A top Cu atom (originally bonded to 3 Cl) carrying 1 PEt3 on CuCl surface with (110) orientation (1.60 nm² cell) was studied in r2SCAN+rVV10 (remark: the whole slab distorted, so it may not be the real surface), where its Cu Bader charge equals 0.48 e, its total ligand charge from Bader analysis equals 0.27 e, its Δz(Cu), outward positive equals 0.83 Å, its shortest bond length between the Cu atom and the surface equals 2.33 Å and its number of surface bonds retained by the Cu atom equals 3.
Within DFT-r2SCAN, a Cuᵢ center in Al₈SbAs₇ (F-43m) (an ordered alloy) is found to have a Bader charge on Cu for defect charge state q = +1 of 0.20 e.